DFT results

| Crystal | Symmetry | Case | Method | Remark | Result |
|---|---|---|---|---|---|
| CuHg2AlSe4 | I-42m | - | DFT-PBEsol | - | formation enthalpy -0.39 eV atom⁻¹ |
| CaLaZn4 | Imm2 | - | HISS | - | computed band gap 0.00 eV |
| NiCu | I4_1/amd | - | DFT-PBEsol | - | mean atomic volume 10.8 Å^3/atom |
| Al4AsSb3 | Amm2 | - | PET-OMat-S (machine-learned potential) | - | mean atomic volume 28.5 Å^3/atom |
| PtIr3 | Cmmm | - | r²SCAN+D3(BJ)-ATM+SOC | - | mean atomic volume 14.4 Å^3/atom |
| Mg2YCu2 | I4/mmm | - | DFT (r2SCAN) | - | formation enthalpy -0.14 eV atom⁻¹ |
| Ga2Al2N3As | P3m1 | +3% biaxial strain in the (0001) plane | DFT-PBEsol | - | mean atomic volume 13.6 Å^3/atom |
| zirconium germanate | I4_1/amd | - | DD-r²SCANH | - | computed minimum vertical band gap 7.412 eV |
| LiTcF6 | Fm-3m | - | rSCAN | - | mean atomic volume 14.1 Å^3/atom |
| Ag2CdGeS4 | I-4 | - | PET-MAD-S 1.6 (machine-learned potential) | - | mean atomic volume 23.1 Å^3/atom |
| SbPSe | Immm | - | hybrid DFT (HSE06) | - | computed band gap 0.00 eV |
| ilmenite-type ZnTiO3 | R-3 | +2.25% uniaxial strain along [0001] | DFT-PBEsol | without LO-TO splitting | highest Γ-point phonon frequency 685 cm^-1 |